r2SCAN+rVV10 gives Ba6S2I3Br (C2/m) a formation energy of -1.93 eV per atom.
r2SCAN meta-GGA predicts that K3Na2AgF9 (C2/m) has a site-averaged Ag spin moment (incl. induced contributions) of 0.99 μB.